Q: What does MACE-MPA-0 (machine-learned potential) give for orthorhombic ordered MgPb2S2.5Se0.5 [Pmm2, #25]?
A: The formation energy from the elements is -0.76 eV atom⁻¹.

Q: What does SevenNet-0 (machine-learned potential) give for tetragonal CaTi2Ir3 [P4/mmm, #123]?
A: The formation energy from the elements is -0.77 eV atom⁻¹.

Q: What does DFT (LDA) give for monoclinic ZnGe4O9 [C2, #5] (remark: doubtful: it includes the strain energy of another functional's geometry)?
A: The formation energy from the elements is -1.79 eV atom⁻¹.

Task: estimate the DFT-r2SCAN result for rhombohedral BeZn3S3Se [R3m, #160].
Answer: formation energy from the elements -0.98 eV atom⁻¹

Q: What does SevenNet-l3i5 (machine-learned potential) give for hexagonal Hf4N2AsTe [P-6m2, #187]?
A: The formation energy from the elements is -1.22 eV atom⁻¹.

Q: What does r2SCAN+D3(BJ) give for orthorhombic ordered Rb0.5K0.5Sr0.75Ca0.25As [Fmm2, #42]?
A: The formation energy from the elements is -0.99 eV atom⁻¹.

Task: estimate the MACE-MPA-0 (machine-learned potential) result for BeTe [F-43m].
Answer: formation energy from the elements -0.39 eV atom⁻¹

Q: What does optB88-vdW give for tetragonal LaHf2Al4 [I4/mmm, #139]?
A: The formation energy from the elements is -0.42 eV atom⁻¹.

Q: What does DFT (LDA) give for monoclinic RhTeS2 [C2/m, #12]?
A: The formation energy from the elements is -0.42 eV atom⁻¹.

Task: estimate the r2SCAN+rVV10 result for YInS2 [R-3m] (remark: doubtful: it includes the strain energy of another functional's geometry).
Answer: formation energy from the elements -1.68 eV atom⁻¹

Task: estimate the DFT-r2SCAN result for tetragonal NiCuAl2 [I-4m2, #119].
Answer: formation energy from the elements -0.39 eV atom⁻¹

Task: estimate the PET-OMat-S (machine-learned potential) result for orthorhombic Ge3Si2C3 [Fmm2, #42].
Answer: formation energy from the elements 0.31 eV atom⁻¹

Task: estimate the WC result for RbNaAg2Se2Te4 [C2] (remark: doubtful: it includes the strain energy of another functional's geometry).
Answer: formation energy from the elements -0.28 eV atom⁻¹

Q: What does rev-vdW-DF2 give for monoclinic As2Te2Se [P2_1/m, #11] (remark: doubtful: it includes the strain energy of another functional's geometry)?
A: The formation energy from the elements is 0.03 eV atom⁻¹.

Task: estimate the rSCAN result for rhombohedral BaB2SiO6 [R-3, #148] (remark: doubtful: it includes the strain energy of another functional's geometry).
Answer: formation energy from the elements -2.92 eV atom⁻¹

Q: What does DFT-r2SCAN give for Ta2Nb2As5P3 [P1]?
A: The formation energy from the elements is -0.63 eV atom⁻¹.

Q: What does DFT-PBEsol give for monoclinic SrNb2S6 [C2/m, #12]?
A: The formation energy from the elements is -1.09 eV atom⁻¹.

Q: What does DFT-r2SCAN give for monoclinic Mg4NbS4O [Cm, #8]?
A: The formation energy from the elements is -1.49 eV atom⁻¹.

Task: estimate the DFT-HSE06 result for monoclinic NbTa2W3 [P2/m, #10].
Answer: formation energy from the elements -0.05 eV atom⁻¹

Q: What does PET-MAD-S 1.6+D3(BJ) (machine-learned potential) give for Hg3BeSeTe3 [Pmm2]?
A: The formation energy from the elements is -0.26 eV atom⁻¹.

Task: estimate the DFT-PBEsol result for rhombohedral Pb3Hg2SSe4 [R3m, #160].
Answer: formation energy from the elements -0.25 eV atom⁻¹

Q: What does DFT-PBEsol give for tetragonal Sr2CoAuC [P4/mmm, #123]?
A: The formation energy from the elements is -0.16 eV atom⁻¹.

Q: What does DFT-r2SCAN give for triclinic AgGaCl3Br [P1, #1]?
A: The formation energy from the elements is -1.08 eV atom⁻¹.

Q: What does DFT-r2SCAN give for monoclinic SnO2 (tin(IV) oxide) [C2/m, #12]?
A: The formation energy from the elements is -1.80 eV atom⁻¹.
Measurements on SnO2 (tetragonal, P42/mnm) find a formation enthalpy of -580.7 kJ/mol (298 K).